First-principles data

rhombohedral O3SnZr in R-3, no. 148, free-standing 2D crystal, 3-layer / rVV10 / me*: 1.18 m_0